the reaction H2O* → OH* + H* on Ru(10-15) precovered with 1.8 (Cp) per nm², 1.69 nm² cell; harmonic transition-state theory on rev-vdW-DF2 (remark: this method missed its lab check on clean surfaces' barriers; any barrier to entering the layer is left out); log10 of the reactive sticking probability at 300 °C, assuming no blocking by the layer: -1.2